DFT results

[DFT-r2SCAN] (100)-oriented MgAg₂TiSe₄ surface (space group No. 82), 11.8-Å-thick slab: surface energy = 0.4 J/m²
[DFT-r2SCAN] (112̄0)-oriented Fe₂PtNi surface (space group No. 166), 5.2-Å-thick slab: surface energy = 2.0 J/m²